First-principles data

Task: estimate the SCAN result for CoCuIn3 (P3m1) (+3% biaxial strain in the (11-20) plane, other dimensions held).
Answer: computed electronic band gap 0.00 eV